Calculated properties

1. a-InGaZnO$_4$ at a low density of 5.53 g/cm³, Zn atom (bonded to 4 O; 3.74 Å from the defect) at interstitial H (charge -1; as a hydroxyl; nearest metals Ga at 2.3 Å, Zn at 2.4 Å, Zn at 2.7 Å, Ga at 2.8 Å and In at 2.9 Å): r²SCAN (remark: not checked against measurements; a learned potential made the glass; metals trap two of the electrons, and in HSE06 such forms are almost never as stable as charge +1; without the cell's charged background, about 0.2 eV higher per unit of positive charge; with the core hole its sign may differ) initial-state Zn 1s core-level binding energy shift relative to the Zn average in the defect-free film 0.22 eV, initial-state chemical shift of the Zn 1s XPS binding energy from the same atom's defect-free value 0.54 eV